DFT results

r2SCAN-D4//ωB97X-D3(BJ) gives the gas-phase formation of Nb(PH2)Cl4 and HCl from NbCl5 and PH3 by protonolysis (remark: the same calculation in ωB97M-V missed its lab check on transition metals' reaction enthalpies) a reaction enthalpy at 298 K of 70.8 kJ/mol. PW6B95-D3(BJ)//ωB97X-D3(BJ) predicts that the gas-phase formation of Ti(OH)4 and HI from Ti(OH)3I and H2O by protonolysis (remark: the same calculation in ωB97M-V missed its lab check on transition metals' reaction enthalpies) has a reaction enthalpy at 298 K of 24.4 kJ/mol. ωB97M-V//ωB97X-D3(BJ) predicts that the gas-phase ligand exchange Mo(CH2CHCH2)Cp(CO)2 + SiH2Cl2 → MoHCp(CO)2 + SiHCl2CH2CHCH2 (remark: not checked against measurements) has a reaction enthalpy at 298 K of 125.5 kJ/mol, a Gibbs energy of reaction at 100 °C and 1 bar of 110.2 kJ/mol, a Gibbs energy of reaction at 200 °C and 1 bar of 106.6 kJ/mol, a Gibbs energy of reaction at 300 °C and 1 bar of 103.0 kJ/mol and a Gibbs energy of reaction at 400 °C and 1 bar of 99.4 kJ/mol. ωB97M-V//ωB97X-D3(BJ) gives the gas-phase abstraction pathway from Si(OCH3)4 + O to Si(OCH2)(OCH3)3 + OH a reaction enthalpy at 298 K of -25.6 kJ/mol, a Gibbs energy of reaction at 100 °C and 1 bar of -40.2 kJ/mol, a Gibbs energy of reaction at 200 °C and 1 bar of -44.7 kJ/mol, a Gibbs energy of reaction at 300 °C and 1 bar of -49.4 kJ/mol and a Gibbs energy of reaction at 400 °C and 1 bar of -54.3 kJ/mol. PW6B95-D3(BJ)//ωB97X-D3(BJ) predicts that the gas-phase silylation Ir(acac)3 + SiH4 → Ir(SiH3)(acac)2 + Hacac (Hacac: acetylacetone (enol), acac: acetylacetonate) (remark: not checked against measurements) has a reaction enthalpy at 298 K of 1.4 kJ/mol. PBE0-D3(BJ)//ωB97X-D3(BJ) gives the gas-phase protolysis Ti(N(CH3)2)3Cp + CH3OH → Ti(N(CH3)2)3(CH3O) + CpH (remark: the same calculation in ωB97M-V missed its lab check on transition metals' reaction enthalpies) a reaction enthalpy at 298 K of -6.9 kJ/mol. PBE0-D3(BJ)//ωB97X-D3(BJ) predicts that the gas-phase formation of Mo(C2H5)2Cl2 and Zn(C2H5)Cl from Mo(C2H5)Cl3 and Zn(C2H5)2 via ligand exchange (remark: not checked against measurements) has a reaction enthalpy at 298 K of -43.7 kJ/mol. PBE0-D3(BJ)//ωB97X-D3(BJ) gives the gas-phase protolysis TaH3Cp2 + HBr → TaH2Cp2Br + H2 (remark: the same calculation in ωB97M-V missed its lab check on transition metals' reaction enthalpies) a reaction enthalpy at 298 K of -86.8 kJ/mol. PBE0-D3(BJ)//ωB97X-D3(BJ) predicts that the gas-phase ligand exchange WO(C2H5)F3 + Zn(C2H5)2 → WO(C2H5)2F2 + Zn(C2H5)F (remark: not checked against measurements) has a reaction enthalpy at 298 K of 20.0 kJ/mol. r2SCAN-D4//ωB97X-D3(BJ) gives the gas-phase oxidative addition Cu(hfac) + SiH2Cl2 → Cu(SiH2Cl)(hfac)Cl (hfac: hexafluoroacetylacetonate) (remark: the same calculation in ωB97M-V missed its lab check on transition metals' reaction enthalpies; a species has a lower, rearranged form; a species is a high-lying triplet, not what would really form) a reaction enthalpy at 298 K of 96.5 kJ/mol. PW6B95-D3(BJ)//ωB97X-D3(BJ) gives the gas-phase abstraction SiCl(CH3)3 + CH3 → SiCl(CH2)(CH3)2 + CH4 a reaction enthalpy at 298 K of -15.6 kJ/mol. ωB97M-V//ωB97X-D3(BJ) gives the gas-phase ligand exchange Rh(Me-amd)(CO)2 + Si2H6 → RhH(CO)2 + CH3NC(CH3)N(CH3)SiH2SiH3 (Me-amd: N,N'-dimethylacetamidinate) (remark: not checked against measurements) a reaction enthalpy at 298 K of 68.1 kJ/mol, a Gibbs energy of reaction at 100 °C and 1 bar of 56.2 kJ/mol, a Gibbs energy of reaction at 200 °C and 1 bar of 52.9 kJ/mol, a Gibbs energy of reaction at 300 °C and 1 bar of 49.4 kJ/mol and a Gibbs energy of reaction at 400 °C and 1 bar of 46.0 kJ/mol. PBE0-D3(BJ)//ωB97X-D3(BJ) gives the gas-phase formation of In(PH2)Cl2 and HCl from InCl3 and PH3 by protonolysis a reaction enthalpy at 298 K of 30.5 kJ/mol. r2SCAN-D4//ωB97X-D3(BJ) predicts that the gas-phase protolysis B(CH3)3 + HBr → BBr(CH3)2 + CH4 has a reaction enthalpy at 298 K of -91.5 kJ/mol. r2SCAN-D4//ωB97X-D3(BJ) predicts that the gas-phase reaction of SiH3N(CH3)2 with CH3SH giving SiH2(N(CH3)2)(SCH3) and H2 has a reaction enthalpy at 298 K of -63.8 kJ/mol. r2SCAN-D4//ωB97X-D3(BJ) gives the gas-phase ligand exchange Ti(N(CH3)2)3Cp + SiH2Cl2 → Ti(N(CH3)2)2CpCl + SiH2ClN(CH3)2 (remark: not checked against measurements) a reaction enthalpy at 298 K of -83.8 kJ/mol.